Simulation summary

1. substrate-free ZrO2 film 6 cation layers thick, cut parallel to the (-111) plane of the monoclinic P21/c crystal, adsorbate-free, 2 Lu substituted for Zr and 1 O removed per 44 Å² cell, Lu one cation layer below the outermost: r2SCAN+rVV10 (remark: not checked against measurements; includes a move of the O vacancy to the surface) solution energy of Lu taking up bixbyite Lu2O3 and giving off monoclinic ZrO2 0.169 eV per Lu, vacuum-level offset of the doped film minus that of the undoped film (dopant-side face relative to the opposite face) -0.71 eV
2. 6-cation-layer free-standing (10-10) slab of hexagonal wurtzite AlN (P63mc), 3×2 lateral cell (92 Å²), no adsorbates, 1 substitutional Lu at Al sites, dopants in cation layer 1 from the surface: LDA on r2SCAN+rVV10 geometries (remark: not checked against measurements) solution energy (taking up rock-salt LuN and giving off wurtzite AlN) 0.142 eV per Lu, vacuum-level offset of the doped film minus that of the undoped film (dopant-side face relative to the opposite face) -0.68 eV
3. freestanding (101)-oriented tetragonal Hf0.5Zr0.5O2 (P42/nmc) thin film with a thickness of 6 cation layers, indexed to a 3.6 × 3.6 × 5.2 Å unit cell, Hf and Zr on alternate planes, unpassivated slab, 2 Lu in place of Hf and 1 missing O per 45 Å² in-plane cell, dopants in the innermost layers: PBEsol on r2SCAN+rVV10 geometries (remark: not checked against measurements; the doped film is only metastable; includes a rearrangement of a face) solution energy of Lu taking up bixbyite Lu2O3 and giving off monoclinic HfO2 -0.110 eV per Lu, magnitude of the doping-induced change in the vacuum-level step 0.37 eV